How well do first-principles methods describe LiTh2(PO4)3 (Cc)?

### Density
| source | value | notes |
|---|---|---|
| DFT-r2SCAN | 5.29 g/cm³ | calculated |
| experiment | 5.294 g/cm³ | monoclinic, X-ray diffraction |